Simulation summary

| crystal | space group | case | theory | remark | CBM effective mass [m_0] |
|---|---|---|---|---|---|
| ordered Mg$_{0.5}$Zn$_{0.5}$Na$_2$SiSe$_4$ | Amm2 | - | DFT-HSE06 | - | 0.23 |
| CIN | R3m | - | HISS+SOC | - | 0.87 |
| Na$_2$LiSbSe$_4$ | I$\bar{4}$ | on the lattice of Na2LiPSe4 | TASK | - | 0.69 |
| CsLuCl2Br2 | R3m | at 1.5 GPa | DFT-PBEsol | doubtful | 1.36 |
| lead carbonate | Pmmn | on the lattice of BaCO3 | DFT-PBEsol | doubtful | 1.02 |
| ordered Mg$_{0.8}$Zn$_{0.2}$S | R3m | +0.75% uniaxial strain along [11-20] | DFT-r2SCAN | - | 0.27 |
| K$_2$CdTiO$_4$ | I$\bar{4}$ | +2.25% shear strain between [001] and [110] | r²SCAN+D3(BJ)-ATM | - | 0.71 |
| CsNaInBi | R3m | - | r²SCAN+D4 | - | 0.35 |